{"formula": "BeZnSTe", "sg": "R3m, rhombohedral", "case": "under uniaxial strain of +0.8% in the [0001] direction", "xc": "LDA", "volume [A^3/atom]": 20.3}
{"formula": "Hf2GeN4", "sg": "I-42d", "case": "+1.2% uniaxial strain along [001]", "xc": "HSE06", "volume [A^3/atom]": 12.8}